DFT results

C14H14CoN2O8 in P-1 by r²SCAN+rVV10 and HSE06 => strongest infrared line 3371 cm-1, strongest infrared line's intensity 5780 km/mol, total infrared intensity 21568 km/mol, highest polar longitudinal frequency 3410 cm-1